| Crystal | Symmetry | Case | Method | Remark | Result |
|---|---|---|---|---|---|
| trigonal ClMg$_{2}$P | #156 | neutral Cl vacancy, 36-atom supercell, elemental reference states | LAK | doubtful: it includes the strain energy of another functional's geometry | ΔE$_{f}$ 4.66 eV |
| monoclinic Bi$_{2}$Na$_{2}$S$_{3}$Te | #8 | - | PET-MAD-S 1.6 (machine-learned potential) | - | bulk modulus B$_{0}$ 35 GPa |